Within r2SCAN+rVV10, LaPt2(111) (Fd-3m)/InGaO3(0001) (P6_3/mmc) (remark: this method failed a lab check: work of separation) is found to have a W_sep of 3.64 J/m².